1. NaCa3ZrSe5 (#2): r²SCAN+rVV10 (remark: the magnetic order is undecided) largest atomic moment 0.44 μB, magnetisation 0.00 T, size of the spin polarisation at Fermi level 0.0 %, lead of parallel spins over the best other order 0.0 meV per magnetic atom
2. inverse spinel NiFe2O4 (#74): r²SCAN+U net magnetic moment 1.1 μB/atom; vs lab value: NiFe2O4 (spinel, Fd-3m): saturation moment per atom = 0.329 μB (low temperature)
3. RbPdAuCl4 (#11): r²SCAN+rVV10 density 4.40 g/cm³, energy above competing phases 88 meV/atom, cohesive energy 3.08 eV/atom
4. Ta3N2 (Cmcm): DFT (r2SCAN) formation energy -0.9 eV/atom
5. LuAsS (I4/mmm): DFT (r2SCAN) net magnetic moment 0.0 μB/atom
6. NaNiInF6 (#102): r²SCAN+U density 4.43 g/cm³, energy above competing phases 7 meV/atom
7. CrPd7C (#107): DFT (PBE) formation energy 0.1 eV/atom
8. Y3Si5 (#189): DFT (PBE) net magnetic moment 0.0 μB/atom
9. CoBrCl (#24): r²SCAN+U+rVV10 density 3.62 g/cm³, energy above competing phases 62 meV/atom
10. PNH3Cl3 (#11), no spin: r²SCAN+D4 formation energy -0.6 eV/atom
11. TlNbO4 (#13): r²SCAN+rVV10 shear modulus 50 GPa, Young's modulus 136 GPa
12. La4Ga9Ge (#38): DFT (r2SCAN) density 6.59 g/cm³, energy above competing phases 41 meV/atom, cohesive energy 3.94 eV/atom, states at Fermi level 0.37 per eV per atom